{"formula": "amorphous 84.7HfO₂·5.8Y₂O₃·9.5MgO", "xc": "r²SCAN+rVV10", "remark": "a learned potential made the glass", "specific heat capacity in the harmonic approximation at 500 K [J g⁻¹ K⁻¹]": 0.346, "specific heat capacity in the harmonic approximation at 600 K [J g⁻¹ K⁻¹]": 0.357}
{"formula": "amorphous 77ZnO·13GeO₂·10SiO₂", "xc": "r²SCAN+rVV10", "remark": "a learned potential made the glass", "mean Born effective charge of germanium [e]": 3.27, "mean Born effective charge of oxygen [e]": -1.93, "mean Born effective charge of silicon [e]": 3.19, "mean Born effective charge of zinc [e]": 2.12}